Simulation summary

## SrSbAsO$_{6}$ (space group P312)
r²SCAN results
computed widest gap near the Fermi level: 3.905 eV
computed gap between filled and empty levels: 3.905 eV

## RbBrF$_{6}$ (space group R-3m)
GGA-PBEsol results
volume: 16.8 Å³/atom

## scheelite HfGeO$_{4}$, substitutional bromine on the oxygen site (Br$_{\mathrm{O}}$), substitution level 1/16
DSH results
computed widest gap near the Fermi level: 2.883 eV
computed gap between filled and empty levels: 2.267 eV
net spin moment of the cell: 1 μB
largest spin moment on one atom: 0.361 μB

## Ge$_{4}$SiC (space group I-4m2), neutral silicon-on-germanium antisite defect (Si$_{\mathrm{Ge}}$) (next to 2 Ge and 2 Si), 30-atom supercell, referenced to the pure elements
r²SCAN results
defect formation energy: -0.08 eV

## Sn$_{2}$SiGe$_{3}$(100) (space group I-4m2), 8.4 Å film with H-terminated surfaces
r2SCAN+D3(BJ) results
remark: doubtful: it includes the strain energy of another functional's geometry
surface energy relative to the bulk and H2 molecules: 0.418 J/m²

## Ti3Ru2Sn3 (space group P-62m), (10-10) surface, 6.3 Å film
HSE results
work function: 4.27 eV

## PdTa(110) (space group P4/nmm), thickness t = 9.3 Å
MACE-MPA-0 (machine-learned potential) results
surface energy: 1.93 J/m2

## ordered Ga$_{0.5}$Al$_{1.5}$NP(11-20) (space group P3m1), thickness t = 5.2 Å
GGA-PBEsol results
surface energy: 0.83 J/m2

## beta-MoB$_{2}$ (space group R-3m)
r2SCAN+SOC results
density of states within about 0.4 eV of the Fermi level: 0.284 states/eV per atom

## TaNb2N3 (space group Imm2), O substituting for N (site 4 of 4), 1 in 12
GGA-PBEsol results
substitution energy: -0.78 eV

## RuPdCaGe$_{2}$ (space group I-4m2), substitutional platinum on the palladium site (Pt$_{\mathrm{Pd}}$), substitution level 1/5
r²SCAN results
substitution energy: -0.37 eV

## ordered Hf$_{0.5}$Zr$_{0.5}$As$_{0.5}$P$_{0.5}$ (space group P6$_{3}$mc), substitutional antimony on the phosphorus site (Sb$_{\mathrm{P}}$), substitution level 1/8
GGA-PBEsol results
substitution energy: 2.70 eV

## TaS$_{2}$ (space group R-3m)
r2SCAN+rVV10 results
density of states within about 0.4 eV of the Fermi level: 0.457 states/eV per atom

## RuTa$_{8}$ (space group I4/mmm)
r²SCAN results
lattice constant a: 9.845 Å
lattice constant c: 3.248 Å
density: 16.34 g/cm³
mean distance to the nearest neighbour: 2.810 Å
mean distance from Ta to its 8 nearest neighbours: 2.838 Å

## Ni3CuScLa (space group P3m1)
vdW-DF-cx results
density of states within about 0.4 eV of the Fermi level: 0.830 states/eV per atom

## Li4CaSb2 (space group R-3m)
PET-MAD-S 1.6 (machine-learned potential) results
shear modulus (Hill average): 26.25 GPa
Young's modulus (Hill average): 61.50 GPa
elastic constant C11: 78.91 GPa
elastic constant C12: 11.94 GPa
elastic constant C13: 9.81 GPa
elastic constant C33: 62.09 GPa

## AgInSe2 (space group R-3m), (11-20) surface, 5.9 Å film
GGA-PBEsol results
surface energy: 0.62 J/m2

## Sn$_{2}$Au$_{2}$Sr(010) (space group P2$_{1}$/m), thickness t = 6.9 Å
GGA-PBEsol results
surface energy: 0.78 J/m2

## V$_{3}$Ti (space group Fm-3m), neutral vacant titanium site (Va$_{\mathrm{Ti}}$), 32-site supercell
MGGAC results
density of states within about 0.4 eV of the Fermi level: 1.563 states/eV per atom

## MnHfO$_{4}$ (space group P2/c)
r2SCAN+rVV10 results
remark: not the ground state
largest spin moment on one atom: 2.573 μB

## Zn$_{3}$Au$_{6}$Sr$_{2}$ (space group R-3c)
vdW-DF2 results
density of states within about 0.4 eV of the Fermi level: 0.349 states/eV per atom

## Sc2ZrN3 (space group P-3m1), Pb substituting for Zr, 1 in 4
HSE results
substitution energy: 7.86 eV

## PbIn$_{2}$F$_{4}$ (space group I4/mmm), isolated sheet, 2-layer stack
LDA results
electron affinity: 3.79 eV

## BiAg$_{2}$BaP (space group P4/nmm)
LDA results
density of states within about 0.4 eV of the Fermi level: 0.255 states/eV per atom

## Pd$_{4}$ScAs$_{2}$(001) (space group P4$_{2}$/mnm), thickness t = 8.0 Å
HSE results
computed band gap: 0.00 eV

## NbZrHf$_{2}$N$_{4}$ (space group P4/mmm), neutral vacant niobium site (Va$_{\mathrm{Nb}}$), 32-site supercell
r²SCAN results
density of states within about 0.4 eV of the Fermi level: 0.332 states/eV per atom

## MnCs$_{2}$Cl$_{4}$ (space group C2/m), substitutional antimony on the manganese site (Sb$_{\mathrm{Mn}}$), substitution level 1/4
optB88-vdW results
net spin moment of the cell: 4 μB
largest spin moment on one atom: 4.500 μB

## Ag$_{7}$Au$_{2}$ (space group P-31m)
GGA-PBEsol results
volume: 16.7 Å³/atom

## KScSeTe (space group R3m)
GGA-PBEsol results
volume: 28.2 Å³/atom

## CdGeP$_{2}$ chalcopyrite, substitutional zirconium on the cadmium site (Zr$_{\mathrm{Cd}}$), substitution level 1/16
GGA-PBEsol results
net spin moment of the cell: 1.988 μB
largest spin moment on one atom: 0.614 μB

## open-framework Si (Si24)
DD-RSH-CAM results
computed widest gap near the Fermi level: 0.937 eV
computed gap between filled and empty levels: 0.937 eV
observed: band gap = 1.3 eV (orthorhombic o-Si24 (CAS zeolite type), quasidirect, approximate)

## MoW$_{2}$ZrSe$_{8}$ (space group Pmm2)
rev-vdW-DF2 results
density of states within about 0.4 eV of the Fermi level: 0.341 states/eV per atom